DFT (r2SCAN) predicts that K7SrGd2B15O30 (space group R32) has a density of 2.82 g/cm^3.

DFT (r2SCAN) gives Sr4Ca3Ag (space group P4/mmm) a density of 2.72 g/cm^3.

DFT (r2SCAN) gives ScPdPtZn (space group F-43m) (remark: elastically unstable) a density of 10.8 g/cm^3.

DFT (r2SCAN) gives La2Ir3ZnAs4 (space group P-4m2) a density of 10.6 g/cm^3.

DFT (r2SCAN) gives K2Li4UO6 (space group P-3m1) a density of 4.14 g/cm^3.

DFT (r2SCAN) predicts that Ba2CaIn3Sn4 (space group P-4m2) (remark: elastically unstable) has a density of 5.78 g/cm^3.

DFT (r2SCAN) gives T-YTaO4 (space group I41/a) (remark: elastically unstable) a density of 7.49 g/cm^3. Experiment gives YTaO4 (phase not stated) a density of 7.5 g/cm³ (Nb-activated phosphor).

r²SCAN+rVV10 predicts that Bi3AsTe3S3 (space group R3m) has a density of 6.83 g/cm^3.

r²SCAN+rVV10 predicts that NiC6N2H4Br2 (space group Pmc21) has a density of 2.58 g/cm^3.

DFT (r2SCAN) predicts that SrCaGeS4 (space group P2_1/m) has a density of 3.21 g/cm^3.

DFT (r2SCAN) gives Ba2Pd3AuSn4 (space group P-4m2) a density of 8.45 g/cm^3.

r²SCAN+rVV10 gives SiTe3 (space group Pnma) (remark: elastically unstable) a density of 5.12 g/cm^3.

DFT (r2SCAN) gives CoGa3 (space group Pnma) (remark: elastically unstable) a density of 7.77 g/cm^3.

DFT (r2SCAN) predicts that YPtAsO (space group P4/nmm) has a density of 9.22 g/cm^3.

DFT (r2SCAN) gives InNbF5 (space group Imma) a density of 3.74 g/cm^3.

r²SCAN+rVV10 gives AgHg2BSe4 (space group I-4) a density of 7.31 g/cm^3.

DFT (r2SCAN) predicts that LiGdSn (space group P63mc) has a density of 6.58 g/cm^3.

DFT (r2SCAN) predicts that HfTa(AsO4)3 (space group R3c) has a density of 4.60 g/cm^3.

DFT (r2SCAN) gives Tl2AlF5 (space group Cmcm) a density of 6.06 g/cm^3.

r²SCAN+rVV10 gives C6H5IO (space group P2_1/c) a density of 2.51 g/cm^3.

r²SCAN+U+rVV10 gives (NH4)2TiF5 (space group Pnma) a density of 2.26 g/cm^3.

DFT (r2SCAN) predicts that Sc2FeAl3 (space group P6_3/mmc) has a density of 3.67 g/cm^3.

r²SCAN+U gives chiolite-type Na5Fe3F14 (space group P4/mnc) a density of 3.30 g/cm^3. Experimentally, Na5Fe3F14 (high-temperature phase) has a density of 3260 kg/m³.

DFT (r2SCAN) gives HfZr3Cu4 (space group Cm) a density of 8.52 g/cm^3.

DFT (r2SCAN) gives Au5Bi4 (space group I4/mmm) a density of 14.2 g/cm^3.

DFT (r2SCAN) predicts that BaPt2Ga2 (space group P4/nmm) (remark: elastically unstable) has a density of 10.5 g/cm^3.

DFT (r2SCAN) gives TiCrIrGa (space group F-43m) a density of 10.6 g/cm^3.

r²SCAN+rVV10 gives C6H8N2O4 (space group P21/c) a density of 1.54 g/cm^3.

DFT (r2SCAN) predicts that Ba2SrRhO6 (space group Fm-3m) has a density of 5.97 g/cm^3.

r²SCAN+rVV10 gives Sn2SbSe4 (space group Fdd2) a density of 5.70 g/cm^3.

DFT (r2SCAN) gives Cu2Au3Ge (space group P4/mmm) (remark: elastically unstable) a density of 13.9 g/cm^3.

DFT (r2SCAN) predicts that GaCr5S8 (space group Cm) has a density of 3.80 g/cm^3.